Simulation summary

[r2SCAN] amorphous Ga2O3, O atom (bonded to 3 Ga; 2.79 Å from the defect) at interstitial H (charge +1; as a hydroxyl; nearest metals Ga at 2.4 Å, Ga at 2.5 Å, Ga at 3.0 Å, Ga at 3.3 Å and Ga at 3.4 Å) (remark: not checked against measurements; a learned potential made the glass; without the cell's charged background, about 0.2 eV higher per unit of positive charge; with the core hole its sign may differ): initial-state O 1s binding energy relative to the average for oxygen in the defect-free film = -0.31 eV, initial-state chemical shift of the O 1s XPS binding energy from the same atom's defect-free value = 0.05 eV
[DLPNO-CCSD(T)/CBS//B3LYP-D4 plus ωB97M-V/SMD solvation] cleavage of the Si–Ge bond by aqueous F⁻ in the SiH3-GeH3 cluster model of SiGe, 3 added explicit waters, c(etchant) = 1 mol/L, along the associative path (remark: this method missed its lab check): relative Gibbs energy of the post-reaction complex (25 °C, separated reactants as zero) = -20.1 kJ/mol
[transition-state theory on HSE06-D3(BJ)//r2SCAN+rVV10] H-Si(111) surface with each top Si atom singly terminated, etch step (*Si)SiHF2 + H2O(g) → *SiH + SiHF2(OH)(g) (H2O breaking the last Si-Si back bond), 1.15 nm² surface cell (remark: r2SCAN+rVV10 missed its lab check on barriers): base-10 logarithm of the reaction rate in s⁻¹ per unoccupied site, starting from the gaseous reactant at 1 Torr and 25 °C = -16.0, base-10 logarithm of the reaction rate in s⁻¹ per unoccupied site, starting from the gaseous reactant at 1 Torr and 250 °C = -8.2, base-10 logarithm of the reaction rate in s⁻¹ per unoccupied site, starting from the gaseous reactant at 1 Torr and 600 °C = -3.9, log10(k/s⁻¹) for barrier crossing from the adsorbed state at 25 °C = -9.9, log10(k/s⁻¹) for barrier crossing from the adsorbed state at 250 °C = -1.1
[r2SCAN] non-crystalline InGaZnO4, In atom (with a share of the trapped electrons; neighbours O at 2.12, 2.13, 2.21 and 2.27 Å; nearest metal In at 2.83 Å; 1.78 Å from the defect) at an O vacancy holding one H (charge -1; as H on metal; the missing O was bonded to 3 In and 1 Ga; nearest metals In at 1.6 Å, In at 1.8 Å, In at 2.2 Å, Zn at 3.5 Å and Ga at 3.6 Å) (remark: a learned potential made the glass; metals trap two of the electrons, and in HSE06 such forms are almost never as stable as charge +1): sphere-projected s population difference for the same atom (defective minus defect-free) = 0.07
[r2SCAN] GaN in P63mc, hexagonal, wurtzite, [0001] tension at a fixed hydrostatic pressure of 4 GPa, other stress components relaxed, stress and strain relative to the hydrostatic state: ε_trans along [2-1-10] at ε_axial = +1% = -0.2 %, ε_trans along [2-1-10] at ε_axial = +2.5% = -0.5 %, ε_trans along [2-1-10] at ε_axial = +5% = -0.9 %, ε_trans along [2-1-10] at ε_axial = +7.5% = -1.2 %, ε_trans along [2-1-10] at ε_axial = +10% = -1.4 %, ε_trans along [2-1-10] at ε_axial = +12.5% = -1.5 %
[DD-PBE0] interstitial Cl in amorphous In-Ga-Zn oxide (In:Ga:Zn = 1:2:1), Fermi level at the conduction band minimum, against ½Cl2 (remark: a learned potential made the glass; not checked against measurements): σ(E_f) over sites, q = -1 = 0.60 eV
[HSE06] wurtzite-phase Al0.67Sc0.33N in which arsenic occupies 2.08% of the anion positions, zero pressure, one Al32Sc16N47As SQS, single-domain state (remark: the same calculation in r2SCAN+rVV10 missed its lab check): piezoelectric coefficient d33 = 19.2 pm/V, piezoelectric coefficient d31 = -6.9 pm/V, piezoelectric coefficient d15 = -2.4 pm/V, clamped-film piezoelectric coefficient d33,f along c = 11.15 pm/V
[r2SCAN] polar orthorhombic (Pca21) HfO2 with La on 6.25% of the cation sites and Mo on 3.12% of the cation sites, stress-free, one quasi-random Hf29La2MoO64 cell, uniform polarization reversal with the polar and spacer layers swapping roles (remark: the same calculation in r2SCAN+rVV10 missed its lab check; another path to the same state is lower; real films switch at far lower fields): intrinsic coercive field from max. dE/dP along the path, forward switching = 14.6 MV/cm, homogeneous-switching coercive field from the path's steepest slope, backward = 9.3 MV/cm
[ωB97M-V/SMD//B3LYP-D4 with no outer waters] uncharged aqueous species [MoF3(H2O)3], S = 3/2 state in an octahedral environment: HOMO energy level (E_HOMO) = -7.800 eV, LUMO energy (may be a diffuse state) = 0.539 eV, continuum solvation energy = -286.0 kJ/mol, electric dipole moment = 20.43 D
[r2SCAN+rVV10] adsorption system of SiF4 on hydroxylated TiO2(001) (anatase), 4.7 terminal OH nm^-2, molecular adsorption, coverage 0.78 nm⁻² (remark: distant slab atoms move, so it may depend on the cell's size; the real surface's reconstruction is left out): E_def,surf = 1.46 eV, E(adsorbate in adsorbed geometry) − E(relaxed free adsorbate) = 2.98 eV, adsorbate-surface interaction energy E_int at the adsorbed geometry = -5.58 eV, non-local van der Waals contribution to the adsorption energy = -0.34 eV, change in zero-point energy upon adsorption = 0.03 eV, highest-frequency harmonic mode of the adsorbate = 988 cm⁻¹
[r2SCAN+rVV10] HI on θ = 0.25 ML O (hcp hollows, 2×2) on Ru(0001), molecular adsorption, coverage 0.99 nm⁻² (remark: at best metastable, as a reacted form is lower in r2SCAN+rVV10): shortest interfacial I-Ru bond, adsorbate I to substrate Ru = 2.72 Å, largest change in I–H bond distance upon adsorption = 0.029 Å
[transition-state theory on optB88-vdW//r2SCAN+rVV10] bare TiN(100) slab, reaction [C6H5S]* + Ru(tmm)(CO)3 → [C6H5S]Ru(tmm)(CO)2* + CO (Ru(tmm)(CO)3 = tricarbonyl(trimethylenemethane)ruthenium) at a full inhibitor layer of benzenethiol (bound by PhSH → C6H5S* + ½ H2; 2.8 per nm²), A = 1.78 nm², P = 10 Pa (remark: not checked against measurements; a higher saddle may lie on the way; a spectator ligand has slipped on or left its metal; an unconfirmed saddle; with estimated vibrations): log10 of the backward rate constant (s⁻¹) at 250 °C = 3.9, decadic logarithm of the reaction probability per incident molecule at 250 °C = -14.2
[r2SCAN on r2SCAN+rVV10 geometries] amorphous Al2O3 with 7.2 OH per nm², surface O atom (bonded to H and 2 Al; donating an H bond to O; 2.5 Å below the adsorbate-free surface's top heavy atom) beside intact adsorbed TiI4, coverage 0.90 per nm² (remark: one small patch, and a learned potential made the glass; the surface is metastable, as it has a lower form; partly dissociated, with a bond stretched by over 18%; a bond of the surface opens): O Bader charge (ground state) = -1.59 e, Bader atomic charge q(O) in the core-hole final state, hole charge counted = -0.94 e
[HSE06 on r2SCAN geometries] silicon (space group Fd-3m) with a substitutional arsenic concentration of 1.5×10²¹ atoms/cm³ (3.12 at.%), neutral dopants in a periodic supercell, undoped r2SCAN lattice parameters, without SOC (remark: not checked against measurements): free-electron density normalized to the dopant density (n/N_dop) = 1, computed bandgap of the undoped material = 1.142 eV
[PBE0-D3(BJ)//ωB97X-D3(BJ)] reaction TaClBr2(g) → TaClBr(g) + Br(g) (remark: not checked against measurements; a ground state's spin is unsure): bond dissociation energy (BDE) at 0 K = 4.07 eV
[r2SCAN+rVV10] polar tetragonal (P4mm) BaTiO3(001) slab between the (001) faces of two short-circuited aluminum electrodes, 17 cation planes thick, ending in BaO, fcc Al strained to fit the film, abrupt single-domain model, planes counted from the interface that the polarization points away from (remark: not checked against measurements; an electrode reconstructed): Bader charge averaged over the cations in cation plane 1 = 1.48 e, Bader charge averaged over the cations in cation plane 2 = 2.22 e, Bader charge averaged over the cations in cation plane 3 = 1.56 e, Bader charge averaged over the cations in cation plane 4 = 2.26 e, Bader charge averaged over the cations in cation plane 5 = 1.56 e, Bader charge averaged over the cations in cation plane 6 = 2.27 e
[PBE0-D3(BJ)] gas-phase reaction Si(SiH3)F3 → Si(SiH3)F2 + F: reactant Si-F distance to the leaving group = 1.582 Å, summed Wiberg-Mayer bond order to the departing ligand = 0.68, relaxed stretching force constant of the bond being broken = 555 N/m, Σq_Bader over the atoms of the leaving ligand, reactant state = -0.85 e, unrelaxed electronic dissociation energy = 648 kJ/mol
[r2SCAN] H at the coincidence interface of Rh(111) with Ti-terminated TiN(111), one solute atom per 1.00 nm², matched at 16:13 surface cells, rotated by 13.9°, TiN strained by -0.4% and -0.4% (remark: not checked against measurements; an idealized interface, with no sites tried inside the TiN; the conductor would break within itself first): E_seg,FS (interstitial site in bulk Rh, solute on the Rh fracture surface, negative if favourable) = -0.87 eV
[r2SCAN] a-In–Ga–Zn–O with cation ratio In:Ga:Zn = 2:1:1, Ga atom (bonded to 4 O; 2.35 Å from the defect) at interstitial H (charge +1; as a hydroxyl; nearest metals Ga at 2.3 Å, In at 2.4 Å, Ga at 2.5 Å, Ga at 2.8 Å and In at 3.0 Å) (remark: not checked against measurements; a learned potential made the glass; without the cell's charged background, about 0.2 eV higher per unit of positive charge; with the core hole its sign may differ): initial-state Ga 1s binding energy relative to the average for gallium in the defect-free film = 0.21 eV, initial-state chemical shift of the Ga 1s XPS binding energy from the same atom's defect-free value = 0.35 eV
[r2SCAN] a-In–Ga–Zn–O with cation ratio In:Ga:Zn = 1:3:2, O atom (bonded to 1 In, 1 Ga and 2 Zn; 3.79 Å from the defect) at an O vacancy holding two H (charge +2; as one H on metal and a hydroxyl; the missing O was bonded to 1 Ga and 3 Zn; nearest metals Ga at 1.7 Å, Zn at 2.1 Å, Zn at 2.2 Å, Zn at 2.7 Å and Ga at 3.0 Å) (remark: such values missed their lab check; a learned potential made the glass; includes a lasting rearrangement of the glass): ¹⁷O QCC (C_Q) = -1.53 MHz, η (EFG) = 0.69
[HSE06] 4H-SiC in P63mc, interstitial B, 4H polytype, charge 0, spin 1/2, about Cs symmetry, nucleus: Si with 3 C at 1.86 to 1.89 Å and 1 B at 1.90 Å, 2.57 Å from the atom with the most spin (remark: this charge is never the stable one; the isotropic part lacks core polarization): isotropic hyperfine interaction with the ²⁹Si nucleus = -151 MHz, ²⁹Si anisotropic hyperfine parameter b (with A∥ = a + 2b) = -12.7 MHz
[r2SCAN + defect scattering theory] MoSi2 in I4/mmm, tetragonal, off-center H on the Si site (remark: not checked against measurements; only the initial slope, as a whole at.% may add far less; may not be converged with the cell's size): direction-averaged residual resistivity per atomic percent in the dilute limit = 159 μΩ cm per at.%, Δρ0,a/c in the dilute limit = 159 μΩ cm per at.%, residual resistivity increase per at.% of defects along [001], dilute limit = 159 μΩ cm per at.%
[rev-vdW-DF2] CH2C adsorbed on HfN(100) exposing both Hf and N atoms (remark: this method missed its lab check; the program warned about an electronic state): formation energy referenced to gas-phase CH4 and H2 = 3.04 eV
[a collision-limit estimate on ωB97M-V//PBE0-D3(BJ)] gas-phase reaction Ir(iPr-amd)(cod) → Ir(cod) + iPr-amd, cod: 1,5-cyclooctadiene, iPr-amd: N,N'-diisopropylacetamidinato (remark: not checked against measurements): log10(k∞,max/s⁻¹) at 200 °C = -30.0, log10(k∞,max/s⁻¹) at 300 °C = -20.9, log10(k∞,max/s⁻¹) at 400 °C = -14.5
[HSE06] Pt adatom on freestanding monolayer 1T-SnS2 (remark: not checked against measurements): binding energy of the free neutral atom to the sheet (positive if bound) = 4.17 eV
[r2SCAN-D4/SMD//B3LYP-D4] the aqueous cleavage of the Si-O bond of SiF3-OSi(OH)3 (a cluster model of SiO2) by HF, 3 further explicit waters, etchant at 1 mol/L, associative path (remark: this method missed its lab check; in ωB97M-V/SMD it lies below a neighboring minimum, so is no barrier from that side): ΔG‡ for H transfer via TS3 measured from the separated reactants at 25 °C = -5.1 kJ/mol
[ωB97M-V//ωB97X-D3(BJ)] gas-phase dissociative ionization e⁻ + Ga(NEt2) → Ga + NEt2⁺ (rearranged) + 2 e⁻ (remark: not checked against measurements): minimum energy thermochemically required for the reaction at 0 K = 8.13 eV
[PBEsol on HSE06 geometries] baddeleyite-type HfO2, interstitial C, charge -1, spin 1/2, about C1 symmetry, nucleus: Hf with 7 O at 2.11 to 2.31 Å and 1 C at 2.17 Å, 2.17 Å from the atom with the most spin (remark: this charge is never the stable one; the isotropic part lacks core polarization): A_iso(¹⁷⁷Hf) = 8.22 MHz, ¹⁷⁷Hf dipolar HFC A_dip (A∥ = A_iso + 2A_dip) = 2.66 MHz
[r2SCAN+rVV10] ferroelectric o-phase (Pca21) Hf0.5Zr0.5O2 (111) layer between two grounded Ru (0001) contacts, 6 cation planes thick, ordered alloy, hcp Ru strained to fit the film, abrupt single-domain model, polarization counted from cubic fluorite, with W in place of all the outermost cations and 1 O added for each outermost cation at its top interface, polarized away from the top interface, at the interface that the polarization points away from (remark: not checked against measurements; the film became distorted at an interface; the film reconstructed here): area-normalised count of contacts from film oxygen to electrode ruthenium = 13.3 per nm², shortest O(film)–Ru(electrode) distance = 1.97 Å, average O(film)–Ru(electrode) contact distance = 2.12 Å, area-normalised count of contacts from film tungsten to electrode ruthenium = 4.4 per nm², shortest W(film)–Ru(electrode) distance = 3.65 Å, average W(film)–Ru(electrode) contact distance = 3.67 Å
[r2SCAN-D4//ωB97X-D3(BJ)] gas-phase dissociation MoO2Cl(OEt) → MoOCl(OEt) + O (remark: not checked against measurements): bond dissociation energy (BDE) at 0 K = 6.64 eV
[r2SCAN] β-Ga2O3:I (C2/m) with [I] = 1.6×10²¹ cm⁻³ (2.78% of the O sites), periodic array of neutral dopants, site beside 3 Ga (1 of them tetrahedral), at the undoped r2SCAN lattice, no spin-orbit coupling (remark: not checked against measurements; forms that distort the whole host were lower; the valence band edge is ill-defined): doping-induced shift of the lowest VBM-derived level = -0.150 eV, VBM spectral weight (lowest split component) = 56 %, doping-induced shift of the second-lowest sublevel of the split valence band edge = -0.038 eV, share of the valence-band-edge spectral weight in the second-lowest split level = 11 %, shift on doping of the third-lowest level into which the valence band edge splits = 0.789 eV, spectral weight of the third-lowest level into which the valence band edge splits = 18 %
[r2SCAN+rVV10] bare wurtzite ZnO(10-10), reaction Zn(acnac)2* + 2 H* (on O) → Zn vacancy holding 2 H + Zn(acnac)2(g) (acnac = 4-iminopent-2-en-2-olate) at a top Zn atom (originally bonded to 3 O), 1.34 nm² cell (remark: not checked against measurements; a state may be metastable; crowded by its periodic images): energy required for desorption of the etch product = 3.43 eV